| compound | space group | theory | result |
|---|---|---|---|
| Tc2VTi | Fm-3m | phonons alone in r2SCAN, at 300 K | mean free path of electrons at 300 K in r2SCAN, with any correction for spin-orbit coupling 8.8 nm; phonon-limited resistivity at 300 K in r2SCAN, with any correction for spin-orbit coupling 9.04 μΩ cm |
| L10 CdPd | - | phonons alone in r2SCAN, at 300 K | mean free path of electrons at 300 K in r2SCAN, with any correction for spin-orbit coupling 38.0 nm; phonon-limited resistivity at 300 K in r2SCAN, with any correction for spin-orbit coupling 3.27 μΩ cm |
| BeCu4Hf | R3m | the Boltzmann equation for a metal (on r2SCAN's electron-phonon coupling, with PBEsol's spin-orbit correction) | mean free path of electrons at 300 K in r2SCAN, with any correction for spin-orbit coupling 51.4 nm; phonon-limited resistivity at 300 K 17.47 μΩ cm; resistivity at 300 K of a square wire 8 nm wide in r2SCAN, with any correction for spin-orbit coupling 102.2 μΩ cm; Drude lifetime of the electrons at 300 K in r2SCAN, with any correction for spin-orbit coupling 83.3 fs; ratio of the highest to the lowest resistivity by direction in r2SCAN, with any correction for spin-orbit coupling 1.07; phonon-limited resistivity at 300 K along the best direction in r2SCAN, with any correction for spin-orbit coupling 17.07 μΩ cm |
| Y3C2 | P-3m1 | phonons alone in r2SCAN, at 300 K | mean free path of electrons at 300 K in r2SCAN, with any correction for spin-orbit coupling 9.7 nm; phonon-limited resistivity at 300 K in r2SCAN, with any correction for spin-orbit coupling 42.19 μΩ cm |
| AuNi4Nb | F-43m | the Boltzmann equation for a metal (on r2SCAN's electron-phonon coupling, with PBEsol's spin-orbit correction) | mean free path of electrons at 300 K in r2SCAN, with any correction for spin-orbit coupling 7.0 nm; phonon-limited resistivity at 300 K in r2SCAN, with any correction for spin-orbit coupling 38.27 μΩ cm; resistivity at 300 K of a square wire 8 nm wide in r2SCAN, with any correction for spin-orbit coupling 62.8 μΩ cm; Drude lifetime of the electrons at 300 K in r2SCAN, with any correction for spin-orbit coupling 28.2 fs; ratio of the highest to the lowest resistivity by direction in r2SCAN, with any correction for spin-orbit coupling 1.00; phonon-limited resistivity at 300 K along the best direction in r2SCAN, with any correction for spin-orbit coupling 38.27 μΩ cm |
| Sc3SiSe2 | C2/c | phonons alone in r2SCAN, at 300 K | mean free path of electrons at 300 K in r2SCAN, with any correction for spin-orbit coupling 10.5 nm; phonon-limited resistivity at 300 K 20.18 μΩ cm |
| Sc4PbSe3 | I4/mmm | the Boltzmann equation for a metal (on r2SCAN's electron-phonon coupling, with PBEsol's spin-orbit correction) | mean free path of electrons at 300 K in r2SCAN, with any correction for spin-orbit coupling 4.0 nm; phonon-limited resistivity at 300 K in r2SCAN, with any correction for spin-orbit coupling 49.15 μΩ cm; resistivity at 300 K of a square wire 8 nm wide in r2SCAN, with any correction for spin-orbit coupling 60.2 μΩ cm; Drude lifetime of the electrons at 300 K in r2SCAN, with any correction for spin-orbit coupling 7.3 fs; ratio of the highest to the lowest resistivity by direction 1.13; phonon-limited resistivity at 300 K along the best direction 45.45 μΩ cm |
| SnZr2C MAX phase | P6_3/mmc | the Boltzmann equation for a metal (on r2SCAN's electron-phonon coupling, with PBEsol's spin-orbit correction) | mean free path of electrons at 300 K in r2SCAN, with any correction for spin-orbit coupling 8.8 nm; phonon-limited resistivity at 300 K 17.93 μΩ cm; resistivity at 300 K of a square wire 8 nm wide in r2SCAN, with any correction for spin-orbit coupling 26.1 μΩ cm; Drude lifetime of the electrons at 300 K in r2SCAN, with any correction for spin-orbit coupling 11.5 fs; ratio of the highest to the lowest resistivity by direction in r2SCAN, with any correction for spin-orbit coupling 2.27; phonon-limited resistivity at 300 K along the best direction in r2SCAN, with any correction for spin-orbit coupling 14.59 μΩ cm |
| Zr2Nb2C3 | C2/m | phonons alone in r2SCAN, at 300 K | mean free path of electrons at 300 K in r2SCAN, with any correction for spin-orbit coupling 9.4 nm; phonon-limited resistivity at 300 K 20.34 μΩ cm |
| AlW3 | Pm-3n | the Boltzmann equation for a metal (on r2SCAN's electron-phonon coupling, with PBEsol's spin-orbit correction) | mean free path of electrons at 300 K in r2SCAN, with any correction for spin-orbit coupling 6.0 nm; phonon-limited resistivity at 300 K 23.23 μΩ cm; resistivity at 300 K of a square wire 8 nm wide in r2SCAN, with any correction for spin-orbit coupling 44.4 μΩ cm; Drude lifetime of the electrons at 300 K in r2SCAN, with any correction for spin-orbit coupling 10.0 fs; ratio of the highest to the lowest resistivity by direction in r2SCAN, with any correction for spin-orbit coupling 1.00; phonon-limited resistivity at 300 K along the best direction in r2SCAN, with any correction for spin-orbit coupling 23.23 μΩ cm |
| ordered Hf0.25Zr0.75C | Pm-3m | the Boltzmann equation for a metal (on r2SCAN's electron-phonon coupling, with PBEsol's spin-orbit correction) | mean free path of electrons at 300 K in r2SCAN, with any correction for spin-orbit coupling 24.0 nm; phonon-limited resistivity at 300 K in r2SCAN, with any correction for spin-orbit coupling 16.53 μΩ cm; resistivity at 300 K of a square wire 8 nm wide in r2SCAN, with any correction for spin-orbit coupling 45.0 μΩ cm; Drude lifetime of the electrons at 300 K in r2SCAN, with any correction for spin-orbit coupling 31.7 fs; ratio of the highest to the lowest resistivity by direction in r2SCAN, with any correction for spin-orbit coupling 1.00; phonon-limited resistivity at 300 K along the best direction in r2SCAN, with any correction for spin-orbit coupling 16.53 μΩ cm |
| HfTlTe2 | P-3m1 | the Boltzmann equation for a metal (on r2SCAN's electron-phonon coupling, with PBEsol's spin-orbit correction) | mean free path of electrons at 300 K in r2SCAN, with any correction for spin-orbit coupling 3.6 nm; phonon-limited resistivity at 300 K 68.32 μΩ cm; resistivity at 300 K of a square wire 8 nm wide in r2SCAN, with any correction for spin-orbit coupling 81.5 μΩ cm; Drude lifetime of the electrons at 300 K in r2SCAN, with any correction for spin-orbit coupling 5.7 fs; ratio of the highest to the lowest resistivity by direction in r2SCAN, with any correction for spin-orbit coupling 1.61; phonon-limited resistivity at 300 K along the best direction in r2SCAN, with any correction for spin-orbit coupling 59.66 μΩ cm |